Computed values

compound  symmetry  system  theory  remark  result
Cu4Zn5  I4/mmm, no. 139  cadmium-on-zinc substitution (next to 6 Cu and 6 Zn), substituted fraction x = 1/15  MACE-MPA-0 (machine-learned potential)  -  ΔE_sub 0.5 eV
SrPtGa3  I4mm  Au substituting for Pt, 1 in 5  r2SCAN+SOC  -  near-Fermi-level density of states (DOS, window half-width ≈ 0.4 eV) 0.390 states/eV per atom
SmCo2Ge2  I4/mmm, no. 139  (101) slab, 3.7 Å thick film  PBEsol+SOC  -  work function 4.6 eV
Mg2CoSn  P63/mmc, no. 194  antimony-on-tin substitution, substituted fraction x = 1/8  r2SCAN  -  lattice parameter a 4.390 angstrom; lattice constant c 8.643 angstrom; avg. dopant–NN distance (3 neighbors) 2.500 angstrom; change in cell volume per atom -0.163 %
Mg3Pt3Al2  P63/mcm, no. 193  -  SCAN  -  near-Fermi-level density of states (DOS, window half-width ≈ 0.4 eV) 0.353 states/eV per atom
TiTaRuAl5  P4/mmm, no. 123  neutral hydrogen interstitial, 32-atom supercell, referenced to the pure elements  PBEsol  -  formation energy E_f 0.1 eV
Mg5Sc3  I4/mmm  neutral Sc vacancy (14-fold site), 32-atom cell  r2SCAN  -  mean radial displacement of the defect's first coordination shell (positive outward) -0.091 angstrom; maximum atomic displacement in the host lattice 0.246 angstrom
Sc6GeS5  C2/m, no. 12  selenium-on-sulfur substitution (site 3 of 3), substituted fraction x = 1/20  BEEF-vdW  -  near-Fermi-level density of states (DOS, window half-width ≈ 0.4 eV) 0.481 states/eV per atom
AgCrSnSe4  Imma  -  LDA  -  near-Fermi-level density of states (DOS, window half-width ≈ 0.4 eV) 0.338 states/eV per atom; spin polarization ratio near the Fermi energy 24.83 %; largest single-site spin moment (m_max) 2.865 Bohr magnetons
Ti8C3N2  C2/m, no. 12  niobium-on-titanium substitution (next to 3 C and 1 N), substituted fraction x = 1/16  r2SCAN  -  near-Fermi-level density of states (DOS, window half-width ≈ 0.4 eV) 0.473 states/eV per atom
Cd2HgSe3  R3, no. 146  zinc-on-cadmium substitution (site 2 of 2), substituted fraction x = 1/8  r2SCAN+D4  -  ΔE_sub -0.1 eV
Pb2SnBr6  R-3m  neutral Pb-on-Br antisite (site 2 of 3), 36-atom cell, from the pure elements  r2SCAN  doubtful: it includes the strain energy of another functional's geometry  formation energy E_f 3.7 eV
Sc2Ti2Cu8InGa3  I4/mmm, no. 139  -  PBEsol  -  near-Fermi-level density of states (DOS, window half-width ≈ 0.4 eV) 0.619 states/eV per atom; spin polarization ratio near the Fermi energy 13.04 %; largest single-site spin moment (m_max) 0.280 Bohr magnetons; formation energy referenced to the P4/mmm phases of ScTiCu4In2 and ScTiCu4Ga2 10.30 meV/atom
Nb6Mn5Ru  Immm, no. 71  (001) slab, 19.4 Å thick film  HISS  doubtful: it includes the strain energy of another functional's geometry  surface energy 3.6 J m-2
ZrMoSi4C6  Pmm2  Sc substituting for Zr, 1 in 4  PBEsol  -  ΔE_sub -0.1 eV
Sc5Co2  C2/c, no. 15  (001) slab, 12.6 Å thick film  HSE06  -  calculated bandgap 0.0 eV